DFT results

compound, theory, result
Ga3InAs4 structure under an imposed strain of +1%, "golden rule with model ε(q) on k·p from HSE with spin-orbit coupling, exact exchange interpolated by composition", log₁₀ Cn (direct Auger) -30.60 cm⁶/s
AlIn3AsSb3 as modeled, VASP (mBJ), log₁₀ Cn (direct Auger) -28.63 cm⁶/s; base-10 logarithm of the direct hole Auger coefficient -29.05 cm⁶/s; energy offset of the lowest satellite valley (X or L) 0.0570 eV
Ga3InSb4 structure under an imposed strain of −2%, VASP (mBJ), log₁₀ Cn (direct Auger) -28.44 cm⁶/s; base-10 logarithm of the direct hole Auger coefficient -26.87 cm⁶/s; energy offset of the lowest satellite valley (X or L) 0.225 eV
Ga3InAs2Sb2 structure under an imposed strain of +2%, "golden rule with model ε(q) on k·p from HSE with spin-orbit coupling, exact exchange interpolated by composition", log₁₀ Cn (direct Auger) -26.06 cm⁶/s; base-10 logarithm of the direct hole Auger coefficient -26.03 cm⁶/s
InAs as modeled, VASP (mBJ), log₁₀ Cn (direct Auger) -27.39 cm⁶/s; base-10 logarithm of the direct hole Auger coefficient -27.68 cm⁶/s; energy offset of the lowest satellite valley (X or L) 1.02 eV
InSb structure under an imposed strain of −2%, "VASP (HSE06, coarse mesh)", log₁₀ Cn (direct Auger) -26.38 cm⁶/s; base-10 logarithm of the direct hole Auger coefficient -26.00 cm⁶/s; energy offset of the lowest satellite valley (X or L) 0.600 eV